Q: What does RPBE//r²SCAN+rVV10 give for the reaction O-La(iPrCp)2* + O3 → O-La(iPrCp)(iPrCpO3)* (oxidant's insertion; following O-H* + La(iPrCp)3 → O-La(iPrCp)2* + iPrCpH; the grafted La is bonded to two O and two OH of the surface) on hydroxylated α-cristobalite SiO2(101) with 4.9 single silanols per nm² (cell cross-section 1.63 nm² parallel to the surface) (remark: not checked against measurements; an electron probably moves on adsorption; the reference surface relaxed to a lower form; the surface has already gained unpaired spins)?
A: The adsorption energy of the reactant before it reacts (negative values mean binding) is -0.32 eV.

Task: estimate the r²SCAN+rVV10 result for the reaction O-H* + Fe(iPr-amd)2 → O-Fe(iPr-amd)* + HiPr-amd (first ligand exchange; iPr-amd = N,N'-diisopropylacetamidinato) on hydroxylated α-Al2O3(0001), with 15.3 bridging OH per nm² (1.37 nm² cell) (remark: not checked against measurements).
Answer: adsorption energy of the reactant before it reacts (negative values mean binding) -1.29 eV, overall reaction energy, from separated reactants to separated products -0.43 eV, overall reaction energy at the best site found, separated reactants to separated products -0.70 eV, energy of reaction from isolated reactants to adsorbed products, before any product desorbs -1.37 eV and energy required to desorb the gaseous product 0.95 eV

Q: What does HSE06-D3(BJ)//r²SCAN+rVV10 give for the etch step (*Ge)(*GeH)GeF2 + HCl(g) → (*GeH)GeClF2 + *GeH (HCl breaking the Ge-Ge back bond; once the site has reacted with 1 HF) on hydrogen-terminated germanium (110) with one Ge-H bond per top-layer atom (computational cell spanning 1.36 nm² in the surface plane) (remark: not checked against measurements)?
A: The ΔE_ads prior to reaction (< 0 when bound) is -0.30 eV and the product energy relative to the separated reactants is -0.66 eV.

Q: What does HSE06-D3(BJ)//r²SCAN+rVV10 give for the etch step H(g) → H (on the site's neighbour N), with the surface's Si-N parted (the first reaction of H• near the Si-N back bond of (*N)2SiF2; once the site has reacted with 1 HF) on amorphous Si3N4 with F and NH surface densities of 4.3 and 4.3 nm⁻², respectively (near the site: one N that starts bonded to Si at 1.72, Si at 1.74 and Si at 1.77 Å, 1.16 nm² cell) (remark: not checked against measurements; one patch of a glass that a learned potential made; one site of one small amorphous model; the surface is metastable, as it has a lower form)?
A: The ΔE_ads prior to reaction (< 0 when bound) is -0.04 eV.

Task: estimate the r²SCAN+rVV10 result for the reaction Sb(CH3)3(g) → Sb(CH3)2* + CH3* (dissociative adsorption) at neighbouring atoms of two dimers in one row (bare Si and bare Si) on otherwise H-covered Si(001)-2×1 (2.36 nm² cell) (remark: not checked against measurements).
Answer: adsorption energy of the reactant before it reacts (negative values mean binding) -1.42 eV and reaction energy from separated reactants to product -3.02 eV

Q: What does HSE06-D3(BJ)//r²SCAN+rVV10 with a CCSD(T) cluster correction give for the reaction CH3(g) + H* → CH4(g) (abstraction by a radical) at a surface Ge atom next to Si on H-covered Si(001)-2×1 (2.36 nm² cell) (remark: not checked against measurements)?
A: The ΔE_ads of the pre-reaction complex (negative when bound) is -0.14 eV, the energy of the separated products relative to the separated reactants is -1.49 eV, the E(adsorbed products before desorption) − E(separated reactants) is -1.64 eV and the ΔE_des (gaseous product) is 0.15 eV.

Q: What does HSE06-D3(BJ)//r²SCAN+rVV10 give for the etch step *NH + HF(g) → F (on 1 Al) + *NH-H (HF splitting its H-F bond) on AlN(10-10) with OH singly bound to each top Al and H singly bound to each top N (simulation cell with a 0.93 nm² cross-section parallel to the surface) (remark: not checked against measurements; the surface is metastable, as it has a lower form)?
A: The ΔE_ads before reaction (negative if bound) is -0.72 eV and the reaction energy relative to the separated reactants is 0.94 eV.

Task: estimate the r²SCAN+rVV10 result for the reaction Ga(CH3)3(g) → Ga(CH3)2* + CH3* (dissociative adsorption; Ga(CH3)2 goes to the As atom and CH3 to the Ga atom) at two bonded surface atoms (bare Ga and bare As) on clean GaAs(110), strained by +1.5% in its plane (1.39 nm² cell) (remark: not checked against measurements).
Answer: adsorption energy of the reactant before it reacts (negative values mean binding) -0.98 eV and reaction energy from separated reactants to product -1.44 eV